Simulation summary

## Sr3CaO4 (space group Cmmm)
DSH results
calculated energy gap: 6.46 eV

## Sc3NiCu2 (space group Cmmm), +3% biaxial strain in the (001) plane, other dimensions held
vdW-DF3-opt2 results
calculated energy gap: 0.00 eV